formula  symmetry  theory  result
FeBiBa2Se5  Pnma  r²SCAN+rVV10  distance to the next valence band of its spin 0.00 eV
UTl2NaCl6  C2/m  r²SCAN+U  distance to the next valence band of its spin 0.00 eV; distance to the valence top of the other spin 2.88 eV
helvite (Mn4Be3Si3O12S)  -  r²SCAN+U  distance to the next valence band of its spin 0.00 eV
YGdCs2S4  P-3m1  r²SCAN+rVV10  distance to the next valence band of its spin 0.00 eV